Simulation summary

Compound	Space group	System	Functional	Remark	Result
m-ZrO2 (space group P21/c) with substitutional La at 12.5% and Ti at 6.25% of cation sites plus charge-compensating vacancies at 3.12% of O sites	-	stress-free, one quasi-random Zr26La4Ti2O62 cell	LDA	-	εr^S (static, mean) 22.7; lowest principal static dielectric constant at constant strain 18.3; intermediate principal static dielectric constant (strain-clamped) 23.5; maximum principal value of the clamped static dielectric tensor (constant strain) 26.2
methylated amorphous SiO2 as a model for SiOCH, with 2.8 Si–CH3 nm⁻² and 1.4 OH nm⁻²	-	reaction O-H* + SiH2(NEt2)2 → O-SiH(NEt2)2* + H2 (SiH2(NEt2)2 = bis(diethylamino)silane), 1.45 nm² cell, gas at 10 Pa	transition-state theory on rev-vdW-DF2//r2SCAN+rVV10	this method missed its lab check on sticking probabilities; one patch of a glass that a learned potential made; the slab may have a lower form; with estimated vibrations	log10[k(250 °C)/s⁻¹] for the adsorbed precursor state reacting -2.4
LaPd2Al2	P4/nmm	r2SCAN structure	r2SCAN	-	a-axis ρ₀λ figure of merit in the constant-mean-free-path approximation 9.69 ×10⁻¹⁶ Ω m²; ρ₀λ product along c (constant mean free path approximation) 34.6 ×10⁻¹⁶ Ω m²; ρλ product (constant mean free path, from the direction-averaged conductivity) 12.7 ×10⁻¹⁶ Ω m²
V_O filled by one H in amorphous Ga-Zn-O, Ga:Zn = 1:1	-	mean over sites, Fermi level at the conduction band minimum, against ½O2 and ½H2	HSE06	a learned potential made the glass; not checked against measurements; some of its traps are shallow in r2SCAN, and may ionise in a larger cell	E_f (q = -1) 4.23 eV
gaseous MnI	-	name: manganese monoiodide	binary-encounter-Bethe (BEB) theory on Hartree-Fock orbitals with an ωB97M-V threshold	not checked against measurements; Hartree-Fock's electronic state may differ from DFT's	total ionisation cross section σ_ion for 8 eV electrons 0.0870 Å²; total ionisation cross section σ_ion for 10 eV electrons 0.678 Å²; total ionisation cross section σ_ion for 12 eV electrons 2.08 Å²; total ionisation cross section σ_ion for 15 eV electrons 4.07 Å²; total ionisation cross section σ_ion for 20 eV electrons 6.32 Å²; total ionisation cross section σ_ion for 30 eV electrons 8.63 Å²
the aqueous cleavage of the Si-O bond of Si(OH)-O at a corner of the cage Si4O6, whose other corners bear H (a cluster model of SiO2) by OH⁻	-	3 further explicit waters, etchant at 1 mol/L, associative path	ωB97M-V/C-PCM//B3LYP-D4	this method missed its lab check	relative Gibbs energy of the pre-reactive complex (25 °C, separated reactants as zero) -37.7 kJ mol⁻¹; ΔG‡(TS1) relative to separated reactants (Si–O formation + 2 H transfers, 25 °C) 24.7 kJ mol⁻¹; ΔGIM relative to the sum of the isolated reactants (adduct intermediate, T = 25 °C) -28.2 kJ mol⁻¹; Gibbs energy of the Si–O cleavage transition state (TS2) at 25 °C measured from the reactants at infinite separation -21.1 kJ mol⁻¹; Gibbs energy ΔG of the post-reactive complex relative to the reactants at infinite separation (25 °C) -98.4 kJ mol⁻¹
beta-Ga2O3 (-112) twin GB	-	-	HSE06	from thin grains and few k-points, so it can be tenths of an eV off; the two grains' band edges are offset, which narrows the gap	calculated band gap 3.86 eV; E_HOMO − E_VBM,bulk -0.01 eV; lowest unoccupied level minus the bulk CBM 0.09 eV
Si(110), with one H on each top Si atom	-	etch step (*Si)(*SiH)2SiH + H2O(g) → (*Si)(*SiH)2Si(OH) + H2(g) (H2O replacing H), 1.25 nm² cell	HSE06-D3(BJ)//r2SCAN+rVV10	r2SCAN+rVV10 missed its lab check on barriers	energy barrier from the adsorbed reactants to the transition state 1.60 eV; transition-state energy minus the sum of the isolated reactant energies 1.47 eV; activation energy of the reverse reaction starting from the adsorbed products 2.01 eV; ΔE_overall (maximum of later-state minus earlier-state energy, incl. desorption) 1.60 eV
gas-phase silylation reaction Hf(CH3O)4 + Si2H6 → Hf(CH3O)3(SiH3) + SiH3OCH3	-	-	transition-state theory with Eckart tunneling on ωB97M-V//ωB97X-D3(BJ)	not checked against measurements	decadic logarithm of the fraction of reactive collisions in the infinite-pressure limit at 100 °C -17.1; decadic logarithm of the fraction of reactive collisions in the infinite-pressure limit at 200 °C -14.6; decadic logarithm of the fraction of reactive collisions in the infinite-pressure limit at 300 °C -12.9; decadic logarithm of the fraction of reactive collisions in the infinite-pressure limit at 400 °C -11.7
step Si2H6* + Br* → SiH3SiH2* + HBr* on the Si-terminated (111) facet of the C54 phase of TiSi2	-	-	harmonic transition-state theory on rev-vdW-DF2	this method missed its lab check on barriers	log10 k_fwd (s⁻¹ per site, unit coverages) at 200 °C 2.1; log10 k_fwd (s⁻¹ per site, unit coverages) at 300 °C 4.0; log10 k_fwd (s⁻¹ per site, unit coverages) at 400 °C 5.3; lg(k_rev/s⁻¹) at 300 °C, site-normalised, unit coverages 10.8
adsorbate-free CoSi2(111) cut to expose an intact Si-Co-Si sandwich layer	-	surface Si atom (bonded to 3 Co and 2 Si, and to N of the adsorbate; level with the adsorbate-free surface's top heavy atom) beside reacted trisilylamine (split into H7NSi3 (on Co and Si), H (on Co) and H (on Co and Si)), coverage 0.91 per nm²	r2SCAN ΔSCF on r2SCAN+rVV10 geometries	its lab check passed, but had no case like this; other products may be lower	binding energy of the Si 2p3/2 photoemission line (zero at the Fermi level, calibrated using one measured line) 99.84 eV; Si 2p3/2 BE shift from the substrate signal 0.45 eV; initial-state component of the Si 2p3/2 binding energy shift with respect to the substrate line 0.33 eV; relaxation contribution to the Si 2p3/2 chemical shift with respect to the substrate peak 0.12 eV
GaN (wurtzite), La content 8.33% of cation sites	-	(0001) film at -1% biaxial strain, one quasi-random Ga44La4N48 cell, single domain	r2SCAN+rVV10	not checked against measurements	stiffness matrix element C11 317 GPa; stiffness matrix element C12 145 GPa; stiffness matrix element C13 110 GPa; stiffness matrix element C33 351 GPa; stiffness matrix element C44 77 GPa
amorphous AlF3	-	reaction Al(CH3)2* + F* + CH4(g) → Al(CH3)3* + HF(g) at a top Al atom (originally bonded to 5 F), 1.39 nm² cell	ωB97M-V//r2SCAN+rVV10	not checked against measurements; a state may be metastable; one site of one small amorphous model	ΔE_rxn for the ligand-uptake step 2.94 eV
BuNH2 adsorbed on Si0.5Ge0.5(100)-(2×1), with one H on each dimer atom	-	coverage 0.82 per nm², intact	HSE06-D3//r2SCAN+rVV10	not checked against measurements; one random arrangement of the alloy	adsorption energy E_ads (negative = exothermic) -0.45 eV
Ru at the Rh/SiO2 coincidence phase boundary, (111) plane of Rh against the O-terminated (0001) plane of α-quartz SiO2	-	one solute atom per 0.81 nm², matched at 13:4 surface cells, rotated by 13.9°, SiO2 strained by -1.5% and -1.5%	r2SCAN	not checked against measurements; an idealized interface, with no sites tried inside the SiO2; the host has moments that may be an artifact; the fracture surfaces are metastable; the bare oxygen-rich face may have a lower form	surface segregation energy, substitutional solute in bulk Rh to the Rh fracture surface, negative if bound 0.02 eV
hydrogenated amorphous silicon carbonitride (SiCN:H) with 39% H (modelled as Si36N22C28H54)	-	reaction Si-C + H2S → Si-SH + H-C of one molecule with one Si-C bond, at one 1.89 Å bond picked for a low transition state and for a low product, with the attacked Si bonded to 1 H, 1 N and 2 C, and the leaving C to 1 H and 3 Si at angles of 90°, 110° and 146° to the bond	PBE0-D3(BJ) on r2SCAN+rVV10 geometries	the glass is a bond-switching model	calculated Γ-point band gap of the cell before the molecule is introduced 5.49 eV; calculated band gap Eg of the simulation cell (Γ point, pre-reactive complex) 5.52 eV; calculated zone-center band gap of the transition-state supercell 4.07 eV; calculated HOMO–LUMO gap of the product cell at Γ 5.45 eV